DFT results

Q: What does HSE give for substitutional Si on the Al site (Si_{Al}) in AlGe7Hf4 (C2) (substituted fraction x = 1/4)?
A: The average DOS within approximately ±0.4 eV of the Fermi level is 0.174 states/eV per atom.

Q: What does GGA-PBEsol give for a (001)-oriented CoGe2Y surface (Cmcm) (8.2 Å thick film)?
A: The average DOS within approximately ±0.2 eV of the Fermi level is 0.704 states/eV per atom.

Q: What does HSE give for a neutral As vacancy (site 1 of 3) in In4GaAs5 (I-4m2) (30-atom cell)?
A: The calculated widest band gap in the vicinity of the Fermi level is 0.659 eV and the calculated ε(lowest unoccupied) − ε(highest occupied) is 0.000 eV.
Experiment gives Ga0.2In0.8As (alloy, F-43m) a band gap of 0.51 eV (film, 300 K, direct, epitaxial single crystal on (100) GaAs, n = 1e17 to 1e18 cm-3, electroreflectance).

Q: What does HSE give for the (110) surface of FrK2As (Fm-3m) (5.9 Å film)?
A: The calculated minimum vertical band gap is 0.288 eV.

Task: estimate the BEEF-vdW result for a (010)-oriented Ba4I4Te surface (C2/m) (4.9 Å thick film).
Answer: average DOS within approximately ±0.2 eV of the Fermi level 0.665 states/eV per atom

Q: What does r2SCAN+SOC give for substitutional P on the N site (P_{N}) (site 2 of 3) in Hf5N5Sc (P-1) (substituted fraction x = 1/15)?
A: The average DOS within approximately ±0.4 eV of the Fermi level is 0.315 states/eV per atom.

Task: estimate the r2SCAN+D3(BJ) result for substitutional Ti on the Pd site (Ti_{Pd}) in B2 CuPd (Pm-3m) (substituted fraction x = 1/16).
Answer: substitution energy -1.11 eV

Q: What does HSE12 give for a (100)-oriented Cl5Cs2NbSe surface (I4mm) (7.3 Å thick film)?
A: The calculated band-gap energy is 3.34 eV.

Q: What does HSEsol give for a (010)-oriented CrMnO6Y2 surface (P21/c) (11.3 Å thick film) (remark: not the ground state)?
A: The magnetic moment per atom is 0.70 μ_B/atom.

Task: estimate the r²SCAN result for substitutional Sn on the Sb site (Sn_{Sb}) in CuMgSb (Cmc21) (substituted fraction x = 1/8).
Answer: average DOS within approximately ±0.4 eV of the Fermi level 0.124 states/eV per atom

Q: What does BLYP+D3(BJ) give for CsLiTeBr6 (P312)?
A: The volume per atom is 37.5 Å3/atom.

Task: estimate the HLE17 result for substitutional Bi on the Ca site (Bi_{Ca}) in scheelite CaO4W (with 25% bismuth).
Answer: net spin magnetization integrated over the cell 1 μB and maximum atom-resolved spin moment 0.479 μB